Calculated properties

DFT-PBEsol run on wurtzite ZnO in P63mc, Be in an interstitial position, in the lowest form on its migration path (remark: not checked against measurements) finished: relaxation volume (charge +2, Fermi level at the valence band top) = 13.0 Å³, relaxation volume (charge +2, Fermi level at the conduction band bottom) = 16.2 Å³